Computed values

rev-vdW-DF2 predicts that the cyclic fragment cyclo[CH(SiI₂)CHCHCHCH] adsorbed at the Si/Ti-terminated (131) facet of C54-TiSi₂, with a < b < c (remark: this method missed its lab check; some starts fell apart, so it may be short-lived) has a ΔEf [HI(g)/SiH₄(g)/CH₄(g)/H₂(g) reference] of 1.34 eV.

rev-vdW-DF2 gives HCO adsorbed on Ru(0001) with a precoverage of 5.9 CO nm⁻² (1.02 nm² cell) (remark: this method missed its lab check on clean surfaces; an adsorbed state may be short-lived) a ΔEf (vs. CH₄(g), H₂O(g), H₂(g)) of 1.18 eV and an adsorption energy difference from the bare surface (positive if weaker) of 0.04 eV.

HISS predicts that substitutional F on the O site in amorphous In-Ga-O (In:Ga = 1:5) (at an O site originally bonded to Ga at 1.84 Å, Ga at 1.84 Å, Ga at 1.92 Å, Fermi level at the conduction band minimum, against ½F2 and ½O2) (remark: a learned potential made the glass; not checked against measurements; one site in one model; it settled at another place or with other bonds; includes a lasting rearrangement of the glass) has a charged-state formation energy (q = +1) of 0.44 eV.

r2SCAN+rVV10//rev-vdW-DF2 predicts that CH2 adsorbed on Ir(111) precovered with 7.8 Cl per nm² (1.03 nm² cell) (remark: the same calculation in rev-vdW-DF2 missed its lab check on clean surfaces; the layer rearranges into a higher form than its reference, and a lower one may exist; the search may have missed a lower arrangement of the layer) has a ΔEf [CH₄(g)/H₂(g) reference] of 1.47 eV.